compound & case & method & Si-H WBO (bond to leaving group) & intrinsic atomic orbital (IAO) charge on the Si center [e] & q_IAO(leaving H) [e] & forming-bond Si–F Wiberg index \\
\hline
the first transition state in the aqueous cleavage of the Si-H bond of SiH(OH)2-H by HF & 3 further explicit waters, etchant at 1 mol/L, associative path; at this point: Si-F forms and 2 H transfers & ωB97M-V/SMD//B3LYP-D4 & 0.85 & 1.39 & -0.24 & 0.34 \\